HfSiO4 (I41/amd), N on O's site next to P on Si's site, charge -2, Cs symmetry by r²SCAN → d(P–N) at the defect 1.564 Å, total spin magnetic moment 0 μB